Simulation summary

Ti4PtCu in P4/mmm, #123
functional: EAM (force field)
polycrystalline shear modulus in the Voigt-Reuss-Hill approximation: 31.43 GPa
Hill-averaged Young's modulus: 86.89 GPa
elastic stiffness coefficient c11: 130.3 GPa
elastic stiffness coefficient c12: 112.1 GPa
elastic stiffness coefficient c13: 125.0 GPa
elastic stiffness coefficient c33: 144.8 GPa

GaAl3P2Bi2 in R3m, #160
functional: PBEsol
polycrystalline shear modulus in the Voigt-Reuss-Hill approximation: 26.30 GPa
Hill-averaged Young's modulus: 68.07 GPa
elastic stiffness coefficient c11: 90.66 GPa
elastic stiffness coefficient c12: 39.76 GPa
elastic stiffness coefficient c13: 30.51 GPa
elastic stiffness coefficient c33: 113.2 GPa